First-principles data

Within r2SCAN, ScHfRu₂ (Fm3̄m) is found to have a states at Fermi level with spin-orbit coupling of 0.44 per eV per atom and a cohesive energy with spin-orbit coupling of 6.33 eV/atom.

RbCdP (P6₃/mmc) was studied in r²SCAN+rVV10, where its mean Bader charge (Rb) equals 0.75 e, its mean Bader charge (Cd) equals 0.39 e and its mean Bader charge (P) equals -1.14 e.

Li₂PuI₆ (P3̄1m) was studied in r²SCAN+rVV10, where its sizes of spin moments (with spin-orbit coupling, Pu) equals 4.12 μB.

Lu₄C₇ (P2₁/c) was studied in r2SCAN, where its states at the Fermi level equals 0.020 per eV per atom.

ScGa₃ (R3̄m) was studied in r2SCAN, where its plasma frequency equals 4.29 eV, its rms Fermi velocity equals 6.75 ×10⁵ m/s, its resistivity times mean free path equals 19.3 ×10⁻¹⁶ Ω m², its lowest plasma frequency equals 4.20 eV, its highest plasma frequency equals 4.34 eV and its resistivity times mean free path along best axis equals 18.9 ×10⁻¹⁶ Ω m².

Within r2SCAN, ZrFe5B2 (Immm) is found to have a width of hyperbolic range of 0.00 eV and a mean interband ε2 from 800 to 2500 nm of 45.

Within r2SCAN, CaMgSi₂ (Pnma) is found to have a nearest neighbours (Si–Si) of 2.33 Å, a nearest neighbours (Mg–Si) of 2.66 Å and a nearest neighbours (Ca–Si) of 2.96 Å.

Within r2SCAN, Ba₆Mg₅Zn (Cmmm) is found to have an energy of formation of -0.06 eV per atom.

La₂Ir₃AgSn₄ (P4̄m2) was studied in HSE06, where its calculated band gap equals 0.00 eV.

AgAlSnSe4 (Imma) was studied in r2SCAN, where its nearest neighbours (Ag–Se) equals 2.57 Å, its nearest neighbours (Al–Se) equals 2.59 Å and its nearest neighbours (Sn–Se) equals 2.71 Å.

TbCr2Si2 (I4/mmm) was studied in r2SCAN, where its resistivity times mean free path along worst axis equals 26.0 ×10⁻¹⁶ Ω m².

Within r²SCAN+rVV10, LiBr₇ (P1̄) is found to have a shear modulus of 5.7 GPa, a Young's modulus of 15.0 GPa, a Poisson ratio of 0.30, a density of 3.86 g/cm³, a hydrostatic bulk modulus of 11.9 GPa and a universal anisotropy index of 3.6.